crystal; space group; system; functional; remark; result
wurtzite GaN; P63mc; calcium incorporated on the gallium sublattice, charge +1, spin 1, about Cs symmetry, nucleus: N with 3 Ga at 1.96 to 1.98 Å and 1 Ca at 2.26 Å, with the most spin, mean of 2 alike; PBEsol on HSE06 geometries; -; "isotropic part of the nitrogen-14 hyperfine tensor 5.55 MHz; axial part b of the ¹⁴N hyperfine interaction (A∥ = a_iso + 2b) 8.46 MHz; ¹⁴N quadrupole coupling constant e²qQ/h 0.34 MHz; site spin magnetisation (Voronoi-cell integration) 0.373 electrons"
wurtzite AlN; P63mc; Sc on Al's site next to interstitial H, charge 0, spin 1/2, about Cs symmetry, nucleus: N with 3 Al at 1.87 to 1.88 Å, 1 Sc at 2.11 Å and 1 H at 2.15 Å, 2.15 Å from the atom with the most spin; DD-PBE0 on HSE06 geometries; this charge is never the stable one; "isotropic part of the nitrogen-14 hyperfine tensor 10.2 MHz; axial part b of the ¹⁴N hyperfine interaction (A∥ = a_iso + 2b) 3.74 MHz; ¹⁴N quadrupole coupling constant e²qQ/h -0.76 MHz; site spin magnetisation (Voronoi-cell integration) 0.066 electrons"
hexagonal BN; -; beryllium incorporated on the boron sublattice complexed with beryllium incorporated on the boron sublattice, at the measured lattice, charge +1, spin 3/2, about C1 symmetry, nucleus: N with 2 B at 1.42 to 1.44 Å and 1 Be at 1.57 Å, 2.75 Å from the atom with the most spin; PBEsol on HSE06 geometries; -; "isotropic part of the nitrogen-14 hyperfine tensor 1.46 MHz; axial part b of the ¹⁴N hyperfine interaction (A∥ = a_iso + 2b) 3.95 MHz; ¹⁴N quadrupole coupling constant e²qQ/h 3.02 MHz; site spin magnetisation (Voronoi-cell integration) 0.250 electrons"
sinoite (Si2N2O); -; boron incorporated on the silicon sublattice complexed with a nitrogen antisite on the oxygen site, charge -1, spin 1/2, about C1 symmetry, nucleus: N with 3 Si at 1.71 to 1.74 Å, 2.72 Å from the atom with the most spin; HSE06 hybrid DFT; -; "isotropic part of the nitrogen-14 hyperfine tensor 8.25 MHz; axial part b of the ¹⁴N hyperfine interaction (A∥ = a_iso + 2b) 2.04 MHz; ¹⁴N quadrupole coupling constant e²qQ/h -2.13 MHz; asymmetry parameter of the electric-field-gradient (EFG) tensor 0.07; site spin magnetisation (Voronoi-cell integration) 0.035 electrons; local s-channel spin population (PAW-sphere projection) 0.003 electrons"